Calculated properties

HSE06 on r2SCAN geometries predicts that Al_Mg-doped MgZnO2 (Pmc21) at 12.5% site fraction, 2.6×10²¹ Al/cm³ (non-SOC calculation, ordered alloy host at its undoped r2SCAN lattice constants, periodic neutral impurity array) (remark: not checked against measurements) has an εF − εc of 1.677 eV.
PBEsol gives the band of the C-C stretch of CH3 bonded to C (mixed with the rock of CH3 bonded to C; the higher in wavenumber of 2 such; 2 modes per cell) at the reacting site after the step O-H* + Hf(NEtMe)4 → O-Hf(NEtMe)3* + HNEtMe on OH/H-terminated Si(100)-(2×1) (one of each per dimer, all OH on the same side of the dimer row) (lateral cell size 1.2 nm²) (remark: not checked against measurements; the product may have lower forms) a surface-normal component of the infrared intensity per cell of 0.1 km/mol.
r2SCAN predicts that an In atom (bonded to 5 O at 2.06 to 2.25 Å) in amorphous In2O3 (a-In2O3) (defect-free quenched configuration #5) (remark: such values missed their lab check, which had only other elements; a learned potential made the glass) has a QCC C_Q for In-115 of 245 MHz and an electric field gradient asymmetry parameter of 0.46.
DD-PBE0 predicts that O interstitial in low-density amorphous InGaZnO4 (5.53 g/cm³) (at a site where it rests at charge 0 as a peroxide ion, with O bonded to Zn at 2.00 Å, In at 2.16 Å, and O bonded to Zn at 2.06 Å, Zn at 2.11 Å, In at 2.28 Å) (remark: a learned potential made the glass; not checked against measurements, and a related check on crystals missed; a single hole may be bound too weakly; one site in one model; includes a lasting rearrangement of the glass) has an effective correlation energy U_eff of -0.87 eV.
PBE0-D3(BJ)//ωB97X-D3(BJ) predicts that the gas-phase abstraction Ru(cymene)(chd) + CH3 → Ru(cyclo[CH2CHCHCHCHCH])(cymene) + CH4 (chd: 1,3-cyclohexadiene, cymene: p-cymene) (remark: the same calculation in ωB97M-V missed its lab check on activation energies) has a H(TS) − H(separated reactants) at 298 K on the doublet (S = 1/2) surface of 17.4 kJ mol⁻¹.
HSE06 predicts that a gold atom occupying a magnesium lattice site in rock-salt magnesium oxide (charge +1, spin 1, about Oh symmetry, nucleus: Au with 6 O at 2.17 Å, part of the defect and with the most spin) (remark: transition-metal guests' couplings missed their lab check; the orbital term is left out, and may be large) has an isotropic part of the ¹⁹⁷Au hyperfine tensor of -157 MHz and a ¹⁹⁷Au hyperfine anisotropy parameter (A∥ − a_iso)/2 of 0.00 MHz.
HSE06 gives a pair made of a germanium atom occupying an aluminum lattice site and a silicon atom occupying an aluminum lattice site in wurtzite aluminum nitride (charge -1, spin 1/2, about Cs symmetry, nucleus: Al with 4 N at 1.83 to 1.95 Å, 3.24 Å from the atom with the most spin, mean of 2 alike) (remark: this charge is never the stable one) a ²⁷Al quadrupolar coupling constant of 3.62 MHz, an asymmetry parameter η of 0.45, an integrated spin magnetization in the atom's Voronoi volume of 0.005 electrons, a net s-electron spin within the atom's projector augmented-wave sphere of 0.001 electrons, a p contribution to the site's PAW-sphere spin magnetisation of 0.001 electrons and a d contribution to the site's PAW-sphere spin magnetisation of 0.001 electrons.
transition-state theory with Eckart tunneling on ωB97M-V//ωB97X-D3(BJ) gives the vapor-phase ligand metathesis of SiH3N(CH3)2 with SnCl4 giving SiH2ClN(CH3)2 and SnHCl3 (remark: not checked against measurements) a log10 of the ratio of reaction rate to collision rate at 100 °C in the high-pressure limit of -18.1, a log10 of the ratio of reaction rate to collision rate at 200 °C in the high-pressure limit of -15.5, a log10 of the ratio of reaction rate to collision rate at 300 °C in the high-pressure limit of -13.8 and a log10 of the ratio of reaction rate to collision rate at 400 °C in the high-pressure limit of -12.6.
r2SCAN on HSE06 geometries gives F on O's site next to Mg on Hf's site in monoclinic HfO2 (P21/c) (charge 0, spin 1/2, on the O site with 3 Hf at a mean 2.08 Å, about C1 symmetry, nucleus: O with 3 Hf at 2.03 to 2.16 Å, 2.88 Å from the atom with the most spin) (remark: this charge is never the stable one) a ¹⁷O quadrupole coupling constant of -1.03 MHz and an integrated spin magnetization in the atom's Voronoi volume of 0.039 electrons.
LAK on r2SCAN geometries gives an H atom (neighbours Ga at 1.55 Å (which has 3 O), In at 2.09 Å (3 O); nearest O at 2.81 and 2.84 Å) at an O vacancy holding one H (charge -1; as H on metal; the missing O was bonded to 1 In, 1 Ga and 1 Zn; nearest metals Ga at 1.7 Å, In at 2.2 Å, Zn at 2.4 Å, Zn at 3.1 Å and Zn at 3.2 Å) in amorphous In-Ga-Zn-O (In:Ga:Zn = 1:1:2) (remark: such values missed their lab check, which had only other elements; a learned potential made the glass; it may ionize in a larger cell; metals trap two of the electrons, and in HSE06 such forms are almost never as stable as charge +1) a ²H quadrupolar coupling constant (C_Q) of 0.100 MHz and an electric field gradient asymmetry parameter of 0.05.
ωB97X-D3(BJ) predicts that the gas-phase silylation reaction VCl4 + SiH4 → V(SiH3)Cl3 + HCl has a length of the newly formed V–Si bond in the first product of 2.44 Å, a Mayer's bond order for the new vanadium-silicon bond in the first-listed product of 0.93, a q_V (Hirshfeld, product 1) of 0.27 e, a length of the newly formed H–Cl bond in the second product of 1.28 Å and a MBO of the newly formed H–Cl bond in product 2 of 0.99.
DD-RSH-CAM gives an interstitial silver atom in alpha-gallium oxide (R-3c, No. 167) (remark: a lower state may be missing; this method missed its lab check on levels) a PL FWHM (300 K, electron capture, initial charge +2) of 0.78 eV.
HSE06 on r2SCAN geometries predicts that an In atom (bonded to 5 O; 2.87 Å from the defect) at interstitial H (charge +1; as a hydroxyl; nearest metals In at 2.8 Å, Zn at 2.8 Å, In at 2.9 Å, Ga at 3.4 Å and In at 3.7 Å) in amorphous In-Ga-Zn-O (In:Ga:Zn = 10:1:1) (remark: such values missed their lab check, which had only other elements; a learned potential made the glass; includes a lasting rearrangement of the glass) has a QCC C_Q for In-115 of -284 MHz.
HSE06 gives a silicon vacancy (V_Si) in the vicinity of the Si(001)-Si2N2O interface (2.3 Å into the Si from interface 1, Si coordination 4) (remark: one site in one model; a nearby site is lower; a lower state of another sort isn't counted; includes a wider rearrangement of the stack; this method missed its lab check; includes rebonding) an unrelaxed charge transition level (+1 → 0, initial-state geometry) with respect to the valence band top of Si of 1.03 eV, an ionic relaxation energy in charge state 0 after a vertical transition from charge state +1 of 0.39 eV, an unrelaxed charge transition level (0 → +1, initial-state geometry) with respect to the valence band top of Si of 0.16 eV, an ionic relaxation energy in charge state +1 after a vertical transition from charge state 0 of 0.48 eV and a configuration coordinate displacement ΔQ for the +1/0 transition of 10.1 amu^½ Å.
RPBE//rev-vdW-DF2 predicts that the reaction Ni(Cp)* → Ni* + (Cp)* on Al-terminated Ni2Al3(10-11) (remark: a much lower path may exist) has an activation energy (Ea) relative to the adsorbed reactant state of 1.75 eV.
PBEsol on HSE06 geometries gives an O vacancy (charge +2; 6.5 Å into the amorphous InGa3Zn2O8 from the interface; nearest its centre are O at 1.5 Å, Ga at 2.0 Å and In at 2.4 Å) in a stack of amorphous Al2O3 film on amorphous InGa3Zn2O8 (remark: atoms' shifts narrowly missed their lab check; one small model of the interface; includes a wider rearrangement of the stack; atoms move off their sites) an initial-state O 1s BE shift due to the defect for the atom with the higher of 2 distinct values 3.4 Å from its center of 0.49 eV, a defect-induced initial-state Zn 2p core-level shift for one atom 3.4 Å from the defect center of 0.80 eV, an initial-state O 1s core-level shift (CLS) in binding energy due to the defect for a single atom at 3.5 Å from its centre (3rd highest in value of 3 inequivalent sites there) of -0.09 eV, an initial-state O 1s core-level shift (CLS) in binding energy due to the defect for a single atom at 3.5 Å from its centre (2nd highest in value of 3 inequivalent sites there) of 0.21 eV and a defect-induced chemical shift of the oxygen 1s binding energy (initial state, one atom, highest value among 3 environments at 3.5 Å from the defect centre) of 0.39 eV.
LAK ΔSCF on r2SCAN geometries predicts that an O atom (of a hydroxyl; neighbours Zn at 1.99 Å (which has 4 O), In at 2.23 Å (6 O), In at 2.35 Å (5 O); H at 0.980 Å; 0.98 Å from the defect) at interstitial H (charge -1; as a hydroxyl; nearest metals Zn at 2.2 Å, Zn at 2.2 Å, Zn at 2.6 Å, In at 2.7 Å and In at 2.9 Å) in amorphous In-Zn-O with In:Zn = 1:2 (remark: a learned potential made the glass; it may ionize in a larger cell; metals trap two of the electrons, and in HSE06 such forms are almost never as stable as charge +1; without the cell's charged background, about 0.2 eV higher per unit of positive charge) has a ΔEB(O 1s) with respect to the pristine-film O average of 1.66 eV.
r2SCAN+rVV10 predicts that a Rh monomer on Ag(100) has an adatom–Ag bond length (shortest) at the most stable site of 2.62 Å, a height above the topmost atom of the clean surface at the most stable adsorption site of 1.51 Å, a Bader charge at the most stable site of -0.15 e and an abs(μ_spin) on the adatom (Hirshfeld, lowest site) of 0.80 μB.
r2SCAN ΔSCF on r2SCAN+rVV10 geometries predicts that a C atom (bonded to 3 H and C; one of 4 alike) of intact adsorbed Zr(NEtMe)4 on clean Cu(111) (coverage 0.67 × 10¹⁴ cm⁻²) (remark: not checked against measurements; the hole is probably overscreened in this small cell; a charge-transfer final state, so the main line may lie higher) has a core-level C 1s binding-energy shift (relative to C bonded to 3 H and C in gaseous Zr(NEtMe)4, after adding the adsorbate-free surface's work function) of 0.47 eV and a final-state (screening) part of the C 1s shift (relative to C bonded to 3 H and C in gaseous Zr(NEtMe)4, after adding the adsorbate-free surface's work function) of -0.89 eV.
LDA predicts that HfO2 (polar orthorhombic Pca2₁) doped with La on 6.25% of the cation sublattice and charge-balanced by vacancies on 1.56% of O sites (+1% biaxial strain relative to the polar phase's (001) plane, lowest-energy orientation for this phase, one Hf30La2O63 SQS cell) (remark: not checked against measurements) has an energy difference from the polar Pca2_1 film, E − E_film(Pca2_1) of -5.5 meV per formula unit.
HISS gives a fluorine atom occupying an oxygen lattice site in hexagonal lanthanum oxide (P-3m1, No. 164) (O site, CN = 6 (La), d_avg = 2.73 Å, M = 1 μB (q = 0), 0 μB (q = -1), metastable at q = -1) (remark: from an extrapolated curve; such values missed their lab check) a relaxation energy in charge state -1, from the equilibrium geometry of charge state 0 of 0.60 eV and a Huang–Rhys factor in charge state -1, starting from the geometry of charge state 0 of 17.
rev-vdW-DF2 gives Ru(PhEt)(chd) adsorbed on Ru(0001) precovered with 7.5 CO per nm² (1.59 nm² cell, PhEt: ethylbenzene, chd: 1,3-cyclohexadiene) a shortest interfacial C–Ru bond, adsorbate C to surface Ru of 2.23 Å, a r_max(C–C), adsorbate-internal bonds of 1.54 Å and a longest ruthenium-carbon bond length in the adsorbate of 2.33 Å.
r2SCAN+rVV10//rev-vdW-DF2 predicts that the reaction Al(CH3CH(CH2)CH3)2(dmap)* → Al(CH3CH(CH2)CH3)2* + dmap* on Al/Cu-terminated θ-CuAl2(101) (dmap: 1-dimethylamino-2-propoxide) (remark: the same calculation in rev-vdW-DF2 missed its lab check; the surface itself rearranges; DFT didn't follow the whole path) has an activation energy (Ea) relative to the adsorbed reactant state of 1.35 eV and a transition-state energy relative to the gas-phase reactant of -0.55 eV.
HSE06 gives an osmium atom occupying a titanium lattice site in rutile (titanium dioxide) (charge -1, spin 1/2, about C2h symmetry, nucleus: O with 3 Ti at 1.95 to 1.96 Å, 4.09 Å from the atom with the most spin, mean of 4 alike) a ¹⁷O principal hyperfine coupling constant (smallest in magnitude) of 0.14 MHz, a ¹⁷O A-tensor eigenvalue of intermediate magnitude of 0.17 MHz, a ¹⁷O HFC principal value Aii (greatest in magnitude) of -0.94 MHz and a core-polarization contribution to the ¹⁷O isotropic hyperfine coupling constant of 0.16 MHz.
rev-vdW-DF2 predicts that an ordered monolayer of the alcohol C12H26O (R-OH → RO* + ½ H2, R = dodecyl) on clean Al(111) (coverage 3.63 molecules nm⁻², 1 per surface cell) (remark: this kind of calculation missed its lab check; such changes were mostly too negative; a thicker slab binds a little more weakly) has a work function difference (coated minus uncoated) of -1.38 eV.
PBEsol predicts that the band of the bend of OH bonded to Si (mixed with the Si-O stretch of OH bonded to Si; motion of the slab's own bonds; one mode per cell) on Si0.5Ge0.5(100) decorated with OH on each dimer's Si atom and H on its Ge atom, zigzag along the row (lateral cell size 1.2 nm²) (remark: not checked against measurements; one random arrangement of the alloy; rough, from few k-points) has an infrared band strength per cell, summed over the two in-plane axes of 57 km/mol.
optB86b-vdW on r2SCAN geometries predicts that a zinc atom occupying a nitrogen lattice site in hexagonal tantalum nitride (P-62m, No. 189) (remark: not checked against measurements; may not be converged with the cell's size) has a solution energy of Zn relative to bulk Zn and N2 of 7.99 eV.
harmonic transition-state theory on r2SCAN+rVV10//rev-vdW-DF2 predicts that the reaction Ni(CH2CHCH2)(Cp)* → Ni(CH2CHCH2)* + (Cp)* on Ni/Si-terminated NiSi(111) precovered with 3.5 CH3 per nm² (simulation cell of 1.16 nm² in the surface plane) (remark: the same calculation in rev-vdW-DF2 missed its lab check on clean surfaces' barriers; the layer rearranges into a higher form than its reference, and a lower one may exist; the barrier may be far too high, as the path may not begin at the reactant's lowest pose; may be too fast, as any rise to the separated fragments isn't counted) has a base-10 logarithm of the forward reaction rate constant in s⁻¹ at 200 °C of 4.9, a base-10 logarithm of the forward reaction rate constant in s⁻¹ at 300 °C of 6.2 and a base-10 logarithm of the forward reaction rate constant in s⁻¹ at 400 °C of 7.2.
TASK on r2SCAN geometries gives W_Mg-doped MgZnO2 (Pmc21) at 12.5% site fraction, 2.6×10²¹ W/cm³ (non-SOC calculation, ordered alloy host at its undoped r2SCAN lattice constants, periodic neutral impurity array) (remark: not checked against measurements; the host is distorted throughout the cell) a theoretical centre of gravity of the minority-spin impurity band in the band gap above the top of the valence band of 2.45 eV, a theoretical E_bottom(in-gap impurity band, minority spin) − E_VBM of 2.12 eV, a theoretical height of the minority-spin in-gap dopant band top above the VB edge of 2.58 eV, a percentage occupancy of the spin-down (minority) impurity band in the gap of 100 %, a proportion of the impurity-induced minority-spin gap states residing on tungsten of 21 % and a weight of the minority-spin in-gap impurity band on the neighbors of W of 14 %.
PBEsol on HSE06 geometries predicts that a manganese atom occupying a zirconium lattice site in monoclinic zirconia (P21/c, No. 14) (charge +1, spin 2, about C1 symmetry, nucleus: Zr with 7 O at 2.04 to 2.28 Å, 3.14 Å from the atom with the most spin) has an integrated spin magnetization in the atom's Voronoi volume of 0.002 electrons.
binary-encounter-Bethe (BEB) theory on G0W0 levels//ωB97X-D3(BJ) predicts that gaseous AsCl2Br (name: bromodichloroarsine) (remark: not checked against measurements) has an electron-impact total ionization cross section (TICS) at 100 eV of 13.8 Å², an electron-impact total ionization cross section (TICS) at 200 eV of 10.4 Å², an electron-impact total ionization cross section (TICS) at 500 eV of 5.83 Å² and an electron-impact total ionization cross section (TICS) at 1000 eV of 3.47 Å².
r2SCAN+rVV10 with HSE06 band edges + a hydrogenic model with r2SCAN's band mass predicts that an interstitial gold atom in cubic In4AsP3 (P-43m, No. 215) (chemically ordered alloy, growth conditions giving the lowest formation energy, Δμ(Au) = -0.04 eV with respect to elemental Au) (remark: a lower state may be missing; not checked against measurements) has a ΔEf(q = 0) with the Fermi energy at the VBM of 2.23 eV.